First-principles data

[DFT (r2SCAN)] NbV2 (space group Fd-3m): Nb 4d PDOS per atom integrated over occupied states = 4.3, occupied Nb 4d band center relative to the Fermi level = -1.41 eV, V 3d PDOS per atom integrated over occupied states = 3.9, occupied V 3d band center relative to the Fermi level = -1.17 eV
[r²SCAN+U] TlIn2NpBr6 (space group R3): Np 6d PDOS per atom integrated over occupied states = 1.7, Np 5f PDOS per atom integrated over occupied states = 4.2, barycentre of the filled part of the Np 5f band referenced to the valence band edge Ev = -0.40 eV, Br 4p PDOS per atom integrated over occupied states = 5.3, barycentre of the filled part of the Br 4p band referenced to the valence band edge Ev = -2.49 eV
[DFT (r2SCAN)] tetragonal GaInPd2 (space group P4/mmm): Pd 4d PDOS per atom integrated over occupied states = 9.3, occupied Pd 4d band center relative to the Fermi level = -3.52 eV, In 5s PDOS per atom integrated over occupied states = 1.0, occupied In 5s band center relative to the Fermi level = -6.73 eV, In 5p PDOS per atom integrated over occupied states = 2.1, occupied In 5p band center relative to the Fermi level = -3.95 eV
[r²SCAN+U] VO2 (space group Imm2): V 3d PDOS per atom integrated over occupied states = 3.0, barycentre of the filled part of the V 3d band referenced to the valence band edge Ev = -3.80 eV, O 2p PDOS per atom integrated over occupied states = 4.8, barycentre of the filled part of the O 2p band referenced to the valence band edge Ev = -4.35 eV
[DFT (r2SCAN)] Pd3Cu3Au2 (space group Pmmm): Pd 4d PDOS per atom integrated over occupied states = 9.4, occupied Pd 4d band center relative to the Fermi level = -2.46 eV, Cu 3d PDOS per atom integrated over occupied states = 9.8, occupied Cu 3d band center relative to the Fermi level = -2.22 eV, Au 5d PDOS per atom integrated over occupied states = 9.7, occupied Au 5d band center relative to the Fermi level = -4.50 eV
[DFT (r2SCAN)] tetragonal V3Mg4LiO12 (space group I-42d): V 3d PDOS per atom integrated over occupied states = 2.9, barycentre of the filled part of the V 3d band referenced to the valence band edge Ev = -3.06 eV, O 2p PDOS per atom integrated over occupied states = 5.0, barycentre of the filled part of the O 2p band referenced to the valence band edge Ev = -1.96 eV
[DFT (r2SCAN)] monoclinic Au2Pt5La5 (space group C2/m): Au 5d PDOS per atom integrated over occupied states = 9.6, occupied Au 5d band center relative to the Fermi level = -5.06 eV
[r²SCAN+rVV10] monoclinic AcPmNa2Se4 (space group P2/m): Pm 5d PDOS per atom integrated over occupied states = 1.8, Ac 6d PDOS per atom integrated over occupied states = 1.9, Ac 5f PDOS per atom integrated over occupied states = 0.5, barycentre of the filled part of the Ac 5f band referenced to the valence band edge Ev = -2.02 eV, Se 4p PDOS per atom integrated over occupied states = 4.8, barycentre of the filled part of the Se 4p band referenced to the valence band edge Ev = -1.29 eV
[DFT (r2SCAN)] V5P3 (space group P63/mcm): V 3d PDOS per atom integrated over occupied states = 4.1, occupied V 3d band center relative to the Fermi level = -2.32 eV, P 3p PDOS per atom integrated over occupied states = 3.7, occupied P 3p band center relative to the Fermi level = -5.28 eV
[DFT (r2SCAN)] tetragonal GaAuY2 (space group P4/mmm): Y 4d PDOS per atom integrated over occupied states = 2.1, occupied Y 4d band center relative to the Fermi level = -2.44 eV, Au 5d PDOS per atom integrated over occupied states = 9.6, occupied Au 5d band center relative to the Fermi level = -5.06 eV, Ga 4s PDOS per atom integrated over occupied states = 1.2, occupied Ga 4s band center relative to the Fermi level = -6.29 eV
[DFT (r2SCAN)] monoclinic InCoZr3 (space group C2/m): In 5p PDOS per atom integrated over occupied states = 2.2, occupied In 5p band center relative to the Fermi level = -2.89 eV
[r²SCAN+rVV10] rhombohedral In2LaTlCl6 (space group R3): Tl 6s PDOS per atom integrated over occupied states = 1.9, barycentre of the filled part of the Tl 6s band referenced to the valence band edge Ev = -3.65 eV, Tl 6p PDOS per atom integrated over occupied states = 0.8, La 5d PDOS per atom integrated over occupied states = 1.5, La 4f PDOS per atom integrated over occupied states = 0.2, barycentre of the filled part of the La 4f band referenced to the valence band edge Ev = -2.17 eV
[DFT (r2SCAN)] rhombohedral Sn2Co3Se2 (space group R-3m): Se 4p PDOS per atom integrated over occupied states = 4.4, occupied Se 4p band center relative to the Fermi level = -4.63 eV
[DFT (r2SCAN)] body-centered cubic Pb: Pb 6s PDOS per atom integrated over occupied states = 1.8, occupied Pb 6s band center relative to the Fermi level = -8.24 eV, Pb 6p PDOS per atom integrated over occupied states = 2.1, occupied Pb 6p band center relative to the Fermi level = -2.70 eV
[DFT (r2SCAN)] orthorhombic Ga2AuIr2MnTi2 (space group Pmm2): Ti 3d PDOS per atom integrated over occupied states = 2.9, occupied Ti 3d band center relative to the Fermi level = -2.48 eV, Mn 3d PDOS per atom integrated over occupied states = 5.7, occupied Mn 3d band center relative to the Fermi level = -2.69 eV, Ir 5d PDOS per atom integrated over occupied states = 8.1, occupied Ir 5d band center relative to the Fermi level = -3.31 eV
[DFT (r2SCAN)] Ag7Zn2Sn2 (space group Cm): Sn 5p PDOS per atom integrated over occupied states = 3.4, occupied Sn 5p band center relative to the Fermi level = -3.25 eV
[DFT (r2SCAN)] Eu(OH)At (space group Pnma): Eu 5d PDOS per atom integrated over occupied states = 0.9, barycentre of the filled part of the Eu 5d band referenced to the valence band edge Ev = -5.08 eV, Eu 4f PDOS per atom integrated over occupied states = 7.0, barycentre of the filled part of the Eu 4f band referenced to the valence band edge Ev = -0.13 eV, O 2p PDOS per atom integrated over occupied states = 4.9, barycentre of the filled part of the O 2p band referenced to the valence band edge Ev = -6.20 eV
[DFT (r2SCAN)] tetragonal Al2Pt2Co2MnTi (space group P-4m2): Pt 5d PDOS per atom integrated over occupied states = 8.9, occupied Pt 5d band center relative to the Fermi level = -4.69 eV, Al 3p PDOS per atom integrated over occupied states = 2.6, occupied Al 3p band center relative to the Fermi level = -4.05 eV
[r²SCAN+rVV10] Ra2HgSb2 (space group Ibam): Hg 5d PDOS per atom integrated over occupied states = 9.9, barycentre of the filled part of the Hg 5d band referenced to the valence band edge Ev = -7.32 eV, Sb 5s PDOS per atom integrated over occupied states = 1.8, barycentre of the filled part of the Sb 5s band referenced to the valence band edge Ev = -8.49 eV, Sb 5p PDOS per atom integrated over occupied states = 4.7, barycentre of the filled part of the Sb 5p band referenced to the valence band edge Ev = -1.41 eV
[DFT (r2SCAN)] monoclinic Bi2Pt6As (space group C2/m): As 4s PDOS per atom integrated over occupied states = 1.6, occupied As 4s band center relative to the Fermi level = -12.39 eV, As 4p PDOS per atom integrated over occupied states = 3.4, occupied As 4p band center relative to the Fermi level = -5.42 eV
[DFT (r2SCAN)] tetragonal AuPd5La8 (space group I-4): Au 5d PDOS per atom integrated over occupied states = 9.5, occupied Au 5d band center relative to the Fermi level = -5.25 eV
[DFT (r2SCAN)] orthorhombic Nb4TaC5 (space group Immm): Ta 5d PDOS per atom integrated over occupied states = 3.6, Nb 4d PDOS per atom integrated over occupied states = 3.9, C 2p PDOS per atom integrated over occupied states = 3.3, occupied C 2p band center relative to the Fermi level = -4.63 eV
[DFT (r2SCAN)] monoclinic PtNi2Ti3 (space group P2/m): Ti 3d PDOS per atom integrated over occupied states = 2.9, occupied Ti 3d band center relative to the Fermi level = -2.12 eV, Ni 3d PDOS per atom integrated over occupied states = 8.8, occupied Ni 3d band center relative to the Fermi level = -2.39 eV, Pt 5d PDOS per atom integrated over occupied states = 8.9, occupied Pt 5d band center relative to the Fermi level = -4.51 eV
[DFT (r2SCAN)] tetragonal Pd2BaAs2 (space group P4/mmm): Ba 5p PDOS per atom integrated over occupied states = 6.0, occupied Ba 5p band center relative to the Fermi level = -13.61 eV, Pd 4d PDOS per atom integrated over occupied states = 9.3, occupied Pd 4d band center relative to the Fermi level = -2.69 eV, As 4s PDOS per atom integrated over occupied states = 1.7, occupied As 4s band center relative to the Fermi level = -11.00 eV